Calculated properties

Calculations on CH3CH2I adsorbed on Mo(110) precovered with 8.9 Cl per nm² (1.12 nm² cell) with RPBE//rev-vdW-DF2 (remark: the same calculation in rev-vdW-DF2 missed its lab check on clean surfaces; it binds differently on the clean surface) yield a change in adsorption energy from the clean surface (positive if weaker) of 0.78 eV. Calculations on an O atom (bonded to 1 In and 3 Zn; 3.14 Å from the defect) at interstitial H (charge -1; as H on metal; nearest metals Zn at 1.6 Å, Zn at 1.9 Å, In at 2.0 Å, Zn at 2.2 Å and In at 3.4 Å) in amorphous 5:1:6 indium-gallium-zinc oxide with LAK on r2SCAN geometries (remark: such values missed their lab check; a learned potential made the glass; usually not the lowest form at this charge; the sign means little, as η is near 1) yield a quadrupole coupling C_Q of ¹⁷O of -1.77 MHz. With r2SCAN on a learned potential's geometries, we obtain for an added oxygen atom in amorphous Cu50Ta50 (mean over cells) (remark: a learned potential made the glass; too high, as those sites weren't relaxed in DFT) a median energy of its other sites above the most stable of 1.60 eV. With HSE06 hybrid DFT, we obtain for a Ge dopant on a Te site (GeTe) in cadmium telluride a distance from the Ge atom to its nearest neighbour, Te (charge +4) of 2.78 Å, a displacement of the Ge atom from the lattice site (charge +4) of 2.64 Å, a distance from the Ge atom to its nearest neighbour, Cd (charge +2) of 2.51 Å, a displacement of the Ge atom from the lattice site (charge +2) of 2.00 Å, a distance from the Ge atom to its nearest neighbour, Cd (charge 0) of 2.60 Å and a displacement of the Ge atom from the lattice site (charge 0) of 0.80 Å.